DFT results

orthorhombic Ga₄NP₂Sb (Pmm2)
functional: r2SCAN meta-GGA
density of states within about 0.4 eV of the Fermi level: 0.116 states/eV per atom